First-principles data

We ran HSE on a Si dangling bond (backed by three Si, a centre of the Pb family) near the interface of model 3 of the SiO<sub>2</sub>/Si(001) interface (Si side of interface 1, d = 0.9 Å) (remark: one site in one model; this method failed its lab check) and found that its 0/-1 CTL with respect to the VBM of Si is 0.85 eV, its trap level depth E<sub>c</sub> − E<sub>t</sub> for the 0/-1 transition, relative to E<sub>c</sub> of silicon is 0.28 eV, its (0/-1) charge transition level above the a-SiO<sub>2</sub> VBM is 4.27 eV and its separation between the amorphous SiO<sub>2</sub> conduction-band edge and the 0/-1 trap level, E<sub>C</sub> − E<sub>t</sub> is 3.20 eV.